Computed values

Ru growth on Ru(10-11) by thermal ALD (RuCp2 → O2 → H2), doses: 10 Pa for 2 s then 100 Pa for 10 s then 100 Pa for 10 s, with 5 s purges / a mean-field microkinetic model on RPBE//rev-vdW-DF2 (worse than guessing on published processes) (remark: this model missed its lab check; the model has no sink for the precursor's carbon, so any that stays limits growth; etching; that may be false, as this functional puts deposition too far uphill; etching may be this functional's error) / net growth per cycle of ruthenium at a deposition temperature of 400 °C: -0.61 atoms/nm²